Computed values

An O atom (bonded to 2 In and 2 Ga; 2.75 Å from the defect) at an O vacancy holding one H (charge +1; as H on metal; the missing O was bonded to 3 In and 1 Zn; nearest metals Zn at 2.0 Å, In at 2.0 Å, In at 2.7 Å, In at 3.1 Å and Ga at 3.3 Å) in amorphous InGaZnO4 (cooled at 3 K/ps) was studied in r²SCAN (remark: not checked against measurements; a learned potential made the glass; without the cell's charged background, about 0.2 eV higher per unit of positive charge; with the core hole its sign may differ), where its O 1s BE shift (initial state only) vs. mean O BE of the defect-free film equals -0.17 eV and its initial-state O 1s core-level shift (CLS) from the same atom's binding energy in the pristine structure equals 0.03 eV.